Simulation summary

When InGaAs2 in Cm (under biaxial strain of +1.5% in the (001) plane) is calculated with DFT-PBEsol, the energy difference ΔE with respect to the unstrained lattice is 3.649 meV/atom and the average in-plane normal stress (+ tensile, − compressive) is 1.500 GPa.
We ran optB88-vdW on Ag2O3 in Fdd2 (under biaxial strain of -2% in the (100) plane) (remark: doubtful: it relaxed to a cell whose proportions differ from the given one's by over 8%) and found that its energy difference ΔE with respect to the unstrained lattice is 5.059 meV/atom and its average in-plane normal stress (+ tensile, − compressive) is -3.225 GPa.
When WCoPt in Imm2 (+1% uniaxial strain along [010]) is calculated with PET-OMat-S (machine-learned potential), the energy difference ΔE with respect to the unstrained lattice is 0.572 meV/atom and the stress along the uniaxial loading direction (positive for tension) is 1.423 GPa.
We ran BEEF-vdW on Ba2HfZrO6 in Fm-3m (under biaxial strain of -2% in the (001) plane) and found that its energy difference ΔE with respect to the unstrained lattice is 13.86 meV/atom and its average in-plane normal stress (+ tensile, − compressive) is -7.446 GPa.
When B3NP2 in Imm2 (under uniaxial strain of +3.6% in the [001] direction, other dimensions fixed) is calculated with DFT-PBEsol, the energy difference ΔE with respect to the unstrained lattice is 15.74 meV/atom and the stress along the uniaxial loading direction (positive for tension) is 14.65 GPa.
We ran DFT-PBEsol on BeHg2ZnTe4 in R3m (+2.4% biaxial strain in the (10-10) plane, other dimensions held) and found that its energy difference ΔE with respect to the unstrained lattice is 11.21 meV/atom and its average in-plane normal stress (+ tensile, − compressive) is 2.397 GPa.
When InAl2As3 in Imm2 (under biaxial strain of -1.2% in the (001) plane) is calculated with PET-MAD-S 1.6 (machine-learned potential), the energy difference ΔE with respect to the unstrained lattice is 2.103 meV/atom and the average in-plane normal stress (+ tensile, − compressive) is -1.151 GPa.
When Mg2Zn3S5 in R3m (+2.25% shear strain between [1-100] and [11-20]) is calculated with DFT-PBEsol, the energy difference ΔE with respect to the unstrained lattice is 0.863 meV/atom and the σ_shear is 0.599 GPa.
We ran PET-MAD-S 1.6 (machine-learned potential) on Ga3AlP2As2 in R3m (+3% (11-20) biaxial strain, out-of-plane dimension fixed) and found that its energy difference ΔE with respect to the unstrained lattice is 20.05 meV/atom and its average in-plane normal stress (+ tensile, − compressive) is 4.677 GPa.
When c-Zr3N4 in I-43d (+1% biaxial strain in the (001) plane) is calculated with r2SCAN+SOC, the energy difference ΔE with respect to the unstrained lattice is 2.493 meV/atom and the average in-plane normal stress (+ tensile, − compressive) is 3.547 GPa.
We ran PBEsol+D3(BJ) on GaAl3P2Bi2 in R3m (+1.5% (0001) biaxial strain, out-of-plane dimension fixed) and found that its energy difference ΔE with respect to the unstrained lattice is 4.381 meV/atom and its average in-plane normal stress (+ tensile, − compressive) is 1.833 GPa.
When SrPdH4 in Immm ([001], [100] shear strain component = +1.5%) is calculated with vdW-DF2, the energy difference ΔE with respect to the unstrained lattice is 0.025 meV/atom and the σ_shear is 0.039 GPa.